CuNbO₃ in #12 by r²SCAN+U → total magnetic moment per atom 0.00 μ_B/atom
Sc5Tl2Bi2 in Cmce by r²SCAN+rVV10 (remark: the magnetic order is undecided) → total magnetic moment per atom 0.11 μ_B/atom
ordered ZnTe₀.₈₇₅Se₀.₁₂₅ in #111 by r²SCAN+rVV10 → total magnetic moment per atom 0.00 μ_B/atom
GaNOZn in #29 by HSE06 → total magnetic moment per atom 0.00 μ_B/atom
mullite-type Al₅BO₉ by r2SCAN → total magnetic moment per atom 0.00 μ_B/atom
PaPd9In2 in P4/mmm by r2SCAN → total magnetic moment per atom 0.00 μ_B/atom
SrZrO3 in Pnma by r²SCANh → total magnetic moment per atom 0.00 μ_B/atom
AgAl₅S₈ in #216 by r2SCAN → total magnetic moment per atom 0.00 μ_B/atom
Nb13In3 in Amm2 by r2SCAN → total magnetic moment per atom 0.00 μ_B/atom
Li2MnGeO4 in Pmn21 by r²SCAN+U → total magnetic moment per atom 0.00 μ_B/atom
Ca2Ni2Zn in Immm by r2SCAN → total magnetic moment per atom 0.00 μ_B/atom
As₂Sc₃Te in #139 by r2SCAN → total magnetic moment per atom 0.00 μ_B/atom